Calculated properties

ωB97X-D3(BJ) predicts that gaseous SnH2(AsH3)⁺ (doublet, cation of: (arsine)dihydridotin) has a zero-point energy of 1.032 eV, a lowest harmonic wavenumber of 78 cm-1 and a highest harmonic wavenumber of 2399 cm-1. ωB97X-D3(BJ) predicts that gaseous Cu(CO)2⁺ (singlet, cation of: dicarbonylcopper) has a zero-point energy of 0.416 eV, a lowest harmonic wavenumber of 50 cm-1 and a highest harmonic wavenumber of 2364 cm-1. ωB97X-D3(BJ) predicts that gaseous AlH2(NH2)⁺ (doublet, cation of: amidodihydridoaluminium) has a zero-point energy of 1.001 eV, a lowest harmonic wavenumber of 120 cm-1 and a highest harmonic wavenumber of 3522 cm-1. ωB97X-D3(BJ) predicts that gaseous [InF3]2 (name: indium trifluoride dimer) has a zero-point energy of 0.331 eV, a lowest harmonic wavenumber of 30 cm-1 and a highest harmonic wavenumber of 661 cm-1. ωB97X-D3(BJ) predicts that gaseous BaCl2⁻ (doublet, anion of: barium dichloride) has a zero-point energy of 0.033 eV. ωB97X-D3(BJ) gives gaseous NH2⁺ (triplet, cation of: amino radical) a zero-point energy of 0.460 eV. ωB97X-D3(BJ) predicts that gaseous SnMe(NH2)3⁻ (doublet, anion of: triamido(methyl)tin) (remark: the ion is at best metastable) has a zero-point energy of 2.963 eV. ωB97X-D3(BJ) gives gaseous SnCl3(OSiMe3) (name: trichloro(trimethylsiloxo)tin) a zero-point energy of 3.266 eV. ωB97X-D3(BJ) gives gaseous BH3(NMe3) (name: trihydrido(trimethylamine)boron) a zero-point energy of 4.243 eV. ωB97X-D3(BJ) gives gaseous WMe5⁺ (singlet, cation of: pentamethyltungsten) a zero-point energy of 4.893 eV. ωB97X-D3(BJ) predicts that gaseous NiCl2(OMe2)⁺ (doublet, cation of: dichloro(dimethyl ether)nickel) (remark: a ground state's spin is unsure) has a zero-point energy of 2.309 eV. ωB97X-D3(BJ) predicts that gaseous TaI⁺ (quartet, cation of: tantalum monoiodide) has a zero-point energy of 0.016 eV and a harmonic wavenumber of 263 cm-1. ωB97X-D3(BJ) predicts that gaseous Ni(CO)2(NMe3)⁺ (doublet, cation of: dicarbonyl(trimethylamine)nickel) has a zero-point energy of 3.788 eV. ωB97X-D3(BJ) predicts that gaseous Ru(CO)4(OH2) (name: aquatetracarbonylruthenium) has a zero-point energy of 1.586 eV. ωB97X-D3(BJ) predicts that gaseous GeOBr⁻ (singlet, anion of: bromooxogermanium) has a zero-point energy of 0.081 eV. ωB97X-D3(BJ) predicts that gaseous InCl2(OCH2CF3)⁻ (doublet, anion of: dichloro(2,2,2-trifluoroethoxo)indium) has a zero-point energy of 1.319 eV.